First-principles data

compound  space group  theory  bulk modulus B0 [GPa]
Sc5Pt4Si6  Immm  DFT (r2SCAN)  146